compound  symmetry  functional  electronic density of states near the Fermi level (within about 0.2 eV) [states/eV per atom]
In₂Sb₂Se₃Te₃  P2/m  DFT (LDA)  0.288